First-principles data

compound & system & theory & remark & binding energy (positive if bound) relative to interstitial H 0.2 Å into the amorphous HfO2 (Fermi level at the CBM of monolayer MoS2) [eV] \\
\hline
Cl on S's site with added H near the interface of amorphous HfO2 on monolayer MoS2 & 1.3 Å into the monolayer MoS2 from interface 1 & r²SCAN+rVV10 & one site in one model; includes a wider rearrangement of the stack; a broken-symmetry spin state; its depth differs with its charge; not checked against measurements & -0.58 \\